First-principles data

formula  symmetry  system  observed  method  remark  result
zirconium molybdenum nitride (ZrMoN$_{2}$)  P6$_{3}$/mmc  temperature: 300  -  Boltzmann equation in the hybrid HSE06  without scattering by electrons; metallic, and in good metals electrons carry most of the heat; the lattice part leaves out scattering by electrons, so may be too high  mean phonon thermal conductivity at 300 K from Boltzmann transport with the HSE06 hybrid functional 36.11 W/m-K; smallest principal value of the lattice thermal conductivity tensor at 300 K (HSE06) 15.2 W/m-K; lattice thermal conductivity anisotropy ratio κ$_{max}$/κ$_{min}$ at 300 K (BTE, HSE06) 3.06
yttrium nickel manganese oxide (Y$_{4}$NiMn$_{3}$O$_{12}$)  P$\bar{1}$  temperature: 300  -  Boltzmann equation in the hybrid HSE06  without scattering by spins, k-mesh untested  mean phonon thermal conductivity at 300 K from Boltzmann transport with the HSE06 hybrid functional 5.39 W/m-K; smallest principal value of the HSE06 BTE lattice thermal conductivity tensor at 300 K 4.87 W/m-K; lattice thermal conductivity anisotropy ratio κ$_{max}$/κ$_{min}$ at 300 K (BTE, HSE06) 1.21
zinc beryllium sulfide (Zn$_{3}$BeS$_{4}$)  I$\bar{4}$2m  temperature: 300  -  Boltzmann equation in the hybrid HSE06  -  mean phonon thermal conductivity at 300 K from Boltzmann transport with the HSE06 hybrid functional 18.70 W/m-K; smallest principal value of the lattice thermal conductivity tensor at 300 K (HSE06) 18.2 W/m-K; lattice thermal conductivity anisotropy ratio κ$_{max}$/κ$_{min}$ at 300 K (BTE, HSE06) 1.08; average phonon linewidth-to-frequency ratio at 300 K from the Boltzmann transport equation with HSE06 0.74 %; relative coherence contribution to the lattice thermal conductivity at 300 K (BTE, HSE06) 0.54 %
ordered Hf$_{0.875}$Ti$_{0.125}$O$_{2}$  P1  temperature: 300  -  Boltzmann equation in the hybrid HSE06  -  mean phonon thermal conductivity at 300 K from Boltzmann transport with the HSE06 hybrid functional 3.51 W/m-K; smallest principal value of the HSE06 BTE lattice thermal conductivity tensor at 300 K 2.98 W/m-K; lattice thermal conductivity anisotropy ratio κ$_{max}$/κ$_{min}$ at 300 K (BTE, HSE06) 1.36; average phonon linewidth-to-frequency ratio at 300 K from the Boltzmann transport equation with HSE06 2.50 %; relative coherence contribution to the lattice thermal conductivity at 300 K (BTE, HSE06) 18.00 %
Sc$_{2}$GeSe  I4$_{1}$/amd  temperature: 300, grain: 20  -  Boltzmann equation in the hybrid HSE06  without scattering by electrons; metallic, and in good metals electrons carry most of the heat; the lattice part leaves out scattering by electrons, so may be too high  mean phonon thermal conductivity at 300 K from Boltzmann transport with the HSE06 hybrid functional 22.33 W/m-K; smallest principal value of the HSE06 BTE lattice thermal conductivity tensor at 300 K 15.79 W/m-K; lattice thermal conductivity anisotropy ratio κ$_{max}$/κ$_{min}$ at 300 K (BTE, HSE06) 1.62; κ$_{l}$,avg (HSE06, T = 300 K, grain size 20 nm) 8.11 W/m-K
magnesium cadmium zinc oxide (Mg$_{2}$CdZnO$_{4}$)  I$\bar{4}$2m  temperature: 300  -  Boltzmann equation in the hybrid HSE06  -  mean phonon thermal conductivity at 300 K from Boltzmann transport with the HSE06 hybrid functional 24.24 W/m-K; smallest principal value of the HSE06 BTE lattice thermal conductivity tensor at 300 K 16.68 W/m-K; lattice thermal conductivity anisotropy ratio κ$_{max}$/κ$_{min}$ at 300 K (BTE, HSE06) 1.68; average phonon linewidth-to-frequency ratio at 300 K from the Boltzmann transport equation with HSE06 0.86 %; relative coherence contribution to the lattice thermal conductivity at 300 K (BTE, HSE06) 0.97 %
magnesium mercury tin phosphide (MgHgSn$_{2}$P$_{4}$)  I$\bar{4}$  temperature: 300  -  Boltzmann equation in the hybrid HSE06  -  mean phonon thermal conductivity at 300 K from Boltzmann transport with the HSE06 hybrid functional 5.69 W/m-K; smallest principal value of the HSE06 BTE lattice thermal conductivity tensor at 300 K 5.14 W/m-K; lattice thermal conductivity anisotropy ratio κ$_{max}$/κ$_{min}$ at 300 K (BTE, HSE06) 1.16; average phonon linewidth-to-frequency ratio at 300 K from the Boltzmann transport equation with HSE06 0.75 %; relative coherence contribution to the lattice thermal conductivity at 300 K (BTE, HSE06) 0.97 %
chalcopyrite GaAgTe$_{2}$  -  temperature: 300  thermal conductivity = 1 W/(m K) (chalcopyrite, 300 K)  Boltzmann equation in the hybrid HSE06  -  mean phonon thermal conductivity at 300 K from Boltzmann transport with the HSE06 hybrid functional 2.08 W/m-K; smallest principal value of the HSE06 BTE lattice thermal conductivity tensor at 300 K 2.07 W/m-K; lattice thermal conductivity anisotropy ratio κ$_{max}$/κ$_{min}$ at 300 K (BTE, HSE06) 1.01; average phonon linewidth-to-frequency ratio at 300 K from the Boltzmann transport equation with HSE06 2.58 %
magnesium mercury zinc oxide (MgHgZn$_{2}$O$_{4}$)  I$\bar{4}$2m  temperature: 300  -  Boltzmann equation in the hybrid HSE06  -  mean phonon thermal conductivity at 300 K from Boltzmann transport with the HSE06 hybrid functional 6.08 W/m-K; smallest principal value of the HSE06 BTE lattice thermal conductivity tensor at 300 K 4.66 W/m-K; lattice thermal conductivity anisotropy ratio κ$_{max}$/κ$_{min}$ at 300 K (BTE, HSE06) 1.46; average phonon linewidth-to-frequency ratio at 300 K from the Boltzmann transport equation with HSE06 1.90 %; relative coherence contribution to the lattice thermal conductivity at 300 K (BTE, HSE06) 3.00 %
defect chalcopyrite ZnGa2Te4  I-4  temperature: 300, grain: 1  -  Boltzmann equation in the hybrid HSE06  -  mean phonon thermal conductivity at 300 K from Boltzmann transport with the HSE06 hybrid functional 5.25 W/m-K; smallest principal value of the HSE06 BTE lattice thermal conductivity tensor at 300 K 4.89 W/m-K; lattice thermal conductivity anisotropy ratio κ$_{max}$/κ$_{min}$ at 300 K (BTE, HSE06) 1.22; average phonon linewidth-to-frequency ratio at 300 K from the Boltzmann transport equation with HSE06 0.84 %; relative coherence contribution to the lattice thermal conductivity at 300 K (BTE, HSE06) 0.77 %; κ$_{l}$,avg (grain size 1 nm, 300 K, BTE/HSE06) 0.272 W/m-K
Ag3Cu3P2S8  P1  temperature: 300  -  Boltzmann equation in the hybrid HSE06  -  mean phonon thermal conductivity at 300 K from Boltzmann transport with the HSE06 hybrid functional 0.69 W/m-K; smallest principal value of the HSE06 BTE lattice thermal conductivity tensor at 300 K 0.62 W/m-K; lattice thermal conductivity anisotropy ratio κ$_{max}$/κ$_{min}$ at 300 K (BTE, HSE06) 1.21; average phonon linewidth-to-frequency ratio at 300 K from the Boltzmann transport equation with HSE06 7.02 %
Zn2GeS4  I-42m  temperature: 300  -  Boltzmann equation in the hybrid HSE06  -  mean phonon thermal conductivity at 300 K from Boltzmann transport with the HSE06 hybrid functional 12.68 W/m-K; smallest principal value of the HSE06 BTE lattice thermal conductivity tensor at 300 K 10.49 W/m-K; lattice thermal conductivity anisotropy ratio κ$_{max}$/κ$_{min}$ at 300 K (BTE, HSE06) 1.62; average phonon linewidth-to-frequency ratio at 300 K from the Boltzmann transport equation with HSE06 1.46 %; relative coherence contribution to the lattice thermal conductivity at 300 K (BTE, HSE06) 0.65 %